Calculations on tetragonal tantalum aluminum gallium germanide Ta8AlGaGe2 [P422, no. 89] (-2.4% equibiaxial strain in (001)) with TASK yield a density of states N(E) averaged over approximately EF ± 0.4 eV of 0.476 states/eV per atom.

Calculations on rhombohedral GaIn3Te2Se2 [R3m, no. 160] with HSE06+D3(BJ) yield a me* of 0.11 m₀.